DFT results

[MACE-MPA-0 (machine-learned potential)] trigonal Ag2 Cr3 S5 Se1 Te1 (space group P3) (remark: doubtful: the cell and its end members may not have kept one structure): mixing energy relative to Ag2Cr3S6Te and Ag2Cr3Se6Te in the P-62m structure = -1.129 meV/atom